According to r2SCAN meta-GGA, CaRh₂GeSi (I4mm) has an EFG V_zz (Ge) of 1.90 ×10²¹ V/m², a Ge-site field-gradient asymmetry parameter of 0.00, an unsigned quadrupole coupling constant (QCC) of Ge of 9.02 MHz, a highest zero-field quadrupole resonance frequency of the Ge nuclei of 1.50 MHz, an EFG V_zz (Si) of 2.16 ×10²¹ V/m² and a Si-site field-gradient asymmetry parameter of 0.00.